baddeleyite-type HfO2, Nb-vacancy pair (Nb_{Hf}–V_{O}), charge -1, spin 1, on the O site with 4 Hf at a mean 2.20 Å, about C1 symmetry, nucleus: O with 3 Hf at 2.14 to 2.17 Å and 1 Nb at 2.24 Å, 2.24 Å from the atom with the most spin by HSE06 => principal ¹⁷O hyperfine value (smallest in size) 0.44 MHz, principal ¹⁷O hyperfine value (middle in size) -2.29 MHz, principal ¹⁷O hyperfine value (largest in size) 4.72 MHz, core-polarization part of the isotropic ¹⁷O hyperfine coupling 1.01 MHz